First-principles data

GeO4Zr (P2_1/c, monoclinic) by PBE → shortest distance from Zr to another atom 2.084 Å
ordered Hf0.5Zr0.5O2 (P2_1/c, monoclinic) by PBEsol → shortest distance from Zr to another atom 2.092 Å